Calculated properties

Compound, Space group, Case, Method, Mass that it can give off as Se [%]
Cu2CdSiTeSe3, Cm, "species: Se, start: crystal", r2SCAN+rVV10, 37.5